First-principles data

tetragonal Cu6InSn [P4/mmm] by GGA-PBE -> density 8.783 g/cm³, mean distance to the nearest neighbour 2.728 Å, lattice constant a 3.902 Å, lattice constant c 7.635 Å, mean distance from the Cu site to its 12 nearest neighbours 2.739 Å
tetragonal MoWO5 [I4mm] by r2SCAN meta-GGA -> density 4.824 g/cm³, mean distance to the nearest neighbour 1.870 Å, lattice constant a 5.236 Å, lattice constant c 9.034 Å, mean distance from the Mo site to its 5 nearest neighbours 1.895 Å